First-principles data

Within r2SCAN, V2ScNa3O8 (C2/m, No. 12) is found to have a density ρ of 3.12 g/cc, an energy above the convex hull of competing phases of 1 meV per atom and a cohesive energy of the solid of 5.54 eV/atom.
Within r2SCAN+rVV10, TlBiO2(NO3)2 (P2/c) is found to have a density ρ of 6.63 g/cc, an energy above the convex hull of competing phases of 22 meV per atom and a cohesive energy of the solid of 3.76 eV/atom.